DFT results

crystal & case & functional & remark & log10 of the defect's diffusivity in cm²/s (charge +2, at 100 °C) & log10 of the defect's diffusivity in cm²/s (charge +2, at 200 °C) & log10 of the defect's diffusivity in cm²/s (charge +2, at 300 °C) & log10 of the defect's diffusivity in cm²/s (charge +2, at 400 °C) \\
\hline
V_O defect in amorphous InGaZnO₄ with a low density of 4.75 g/cm³ & S8 (168-atom structural model) & HSE06 + transition-state theory with r2SCAN prefactors & a learned potential made the glass; not checked against measurements; corrected for the glass's own relaxation; a lower path may be missing & -23.0 & -18.5 & -15.6 & -13.6 \\